LaHgHfAs3 (P21/m)
functional: DFT-LDA
electronic density of states near the Fermi level (within about 0.4 eV): 0.275 states/eV per atom

Cd3PbS3Te (P3m1)
functional: r2SCAN meta-GGA
calculated density: 5.300 g/cm³
average nearest-neighbor distance: 2.622 Å
lattice parameter a: 4.339 Å
lattice parameter c: 14.76 Å
mean distance between the lead site and the 4 closest atoms: 2.849 Å